First-principles data

HSE06 run on Sr2YTaO6 (strontium yttrium tantalate) (space group I4/m), (110)-oriented surface, terminated by O over 2 Sr, from the bulk band edges finished: conduction band minimum below the vacuum level = 0.04 eV
r²SCAN+rVV10 run on CsTmSiS4(001) (space group P2_12_12_1), terminated by Cs over S, from the bulk band edges (remark: 4f levels left out) finished: conduction band minimum below the vacuum level = 0.53 eV
r²SCAN+rVV10 run on K2SnBr6 (potassium hexabromostannate(IV)) (space group P4/mnc), (100)-oriented surface, terminated by a half layer of Br over a half layer of Br and K2SnBr2, from the bulk band edges finished: conduction band minimum below the vacuum level = 5.19 eV
r²SCAN+rVV10 run on Mg3CdTe4(001) (space group P-4m2), terminated by a half layer of Cd over Te, from the bulk band edges finished: conduction band minimum below the vacuum level = 3.36 eV
HSE06 run on Ba2LaTaO6(11-1) (space group C2/m), terminated by O over LaTaO2, from the bulk band edges finished: conduction band minimum below the vacuum level = 0.79 eV
HSE06 run on Tl5Te2Cl(001) (space group I4/mcm), terminated by a half layer of Cl over 2 Tl, from the bulk band edges finished: conduction band minimum below the vacuum level = 3.71 eV
r²SCAN+rVV10 run on CdZn2Te3 (space group Cc), (33-1) surface, ending in CdZn2Te3 over CdZn2Te3, from the bulk band edges finished: conduction band minimum below the vacuum level = 3.86 eV
r2SCAN run on wurtzite-stannite Cu2CdGeS4 (space group Pmn21), (110) surface, ending in CdS over CuS, from the bulk band edges finished: conduction band minimum below the vacuum level = 4.07 eV
HSE06 run on LuPS4 (lutetium orthothiophosphate) (space group P2_1/c), (110)-oriented surface, terminated by S over 2 S, from the bulk band edges finished: conduction band minimum below the vacuum level = 3.95 eV
r2SCAN run on orthorhombic barium metaniobate(001) (space group C222_1), terminated by Ba2O2 over 3 O, from the bulk band edges finished: conduction band minimum below the vacuum level = 1.67 eV
r2SCAN run on KCu2VS4(010) (space group Ama2), terminated by S over K, from the bulk band edges finished: conduction band minimum below the vacuum level = 3.29 eV
HSE06 run on Li2(BH4)(NH2) (space group R-3), (01-12) surface, ending in H (out of HN) over half a plane of H, H, N (out of HN) and LiH4, from the bulk band edges finished: conduction band minimum below the vacuum level = 1.23 eV
r2SCAN run on Ca2B6O11 (dicalcium hexaborate) (space group P2_1/c), (001)-oriented surface, terminated by BO (out of BO2) over B, O (out of BO2), O, BO, BO, CaO2, 2 O, BO, Ca, BO, BO, Ca, BO, 2 O, CaO2, BO, BO, O and BO2, from the bulk band edges finished: conduction band minimum below the vacuum level = 1.48 eV
HSE06 run on CH5B9Br5Cs(101) (space group P4/nmm), terminated by H over H, from the bulk band edges finished: conduction band minimum below the vacuum level = 2.34 eV
r²SCAN+rVV10 run on BaSb2F12 (barium hexafluoroantimonate) (space group P-1), (-111)-oriented surface, terminated by F over a half layer of F, F, Sb, F, 2 F and Ba, from the bulk band edges finished: conduction band minimum below the vacuum level = 4.89 eV
r2SCAN run on Ag2Te4O11(001) (space group P-1), terminated by a half layer of Te over Ag, from the bulk band edges finished: conduction band minimum below the vacuum level = 4.10 eV
HSE06 run on MnAl2Se2S2 (space group C2), (12-1) surface, ending in MnAl2Se2S2 over MnAl2Se2S2, from the bulk band edges finished: conduction band minimum below the vacuum level = 3.56 eV
r2SCAN run on BaCuV2O7 (space group Pnma), (100) surface, ending in O over O and V, from the bulk band edges finished: conduction band minimum below the vacuum level = 6.91 eV
HSE06 run on SrBiSe2F (space group P4/nmm), (111) surface, ending in half a plane of F over Se, from the bulk band edges finished: conduction band minimum below the vacuum level = 4.26 eV
HSE06 run on spinel ZnSc2S4(100), terminated by a half layer of Zn over Sc2S4, from the bulk band edges finished: conduction band minimum below the vacuum level = 4.94 eV
HSE06 run on Sr2GaAsSe5(010) (space group Cmc2_1), terminated by a half layer of Se over Se, from the bulk band edges finished: conduction band minimum below the vacuum level = 4.28 eV
r2SCAN run on AgBiZrS4(011) (space group Imma), terminated by a half layer of Bi over Ag, from the bulk band edges finished: conduction band minimum below the vacuum level = 4.16 eV
HSE06 run on L-LiTa3O8(101), terminated by 8 O over LiTa3, from the bulk band edges finished: conduction band minimum below the vacuum level = 4.70 eV
r2SCAN run on CuRuF6(1-11) (space group P-1), terminated by a half layer of F over 2 F and CuRu, from the bulk band edges finished: conduction band minimum below the vacuum level = 6.86 eV
r²SCAN+rVV10 run on Zr2SeS3(001) (space group Pmn2_1), terminated by Se over S, from the bulk band edges finished: conduction band minimum below the vacuum level = 5.41 eV
r2SCAN run on SrSnGeO5(110) (space group C2/c), terminated by O over Sr, from the bulk band edges finished: conduction band minimum below the vacuum level = 4.38 eV
r2SCAN run on CaP (space group P-62m), (10-10) surface, ending in Ca over 2 P, Ca and Ca2P2, from the bulk band edges finished: conduction band minimum below the vacuum level = 2.55 eV
r²SCAN+rVV10 run on Ca4MgTe5(10-14) (space group R-3m), terminated by Te (out of CaTe) over Ca (out of CaTe), Te (out of CaTe), Ca (out of CaTe) and MgTe, from the bulk band edges finished: conduction band minimum below the vacuum level = 3.68 eV
r²SCAN+U run on La2NiO3F2 (space group Cccm), (110) surface, ending in La over F, from the bulk band edges finished: conduction band minimum below the vacuum level = 0.12 eV
HSE06 run on BeB12C2 (space group R-3m), (0001) surface, ending in 3 B over C, from the bulk band edges finished: conduction band minimum below the vacuum level = 5.05 eV
r2SCAN run on Ag3PO4 (silver(I) phosphate) (space group C2/c), (10-1)-oriented surface, terminated by a half layer of Ag over O, from the bulk band edges finished: conduction band minimum below the vacuum level = 4.47 eV
HSE06 run on Mg2WO5 (space group Cmcm), (001) surface, ending in Mg over O, from the bulk band edges finished: conduction band minimum below the vacuum level = 4.20 eV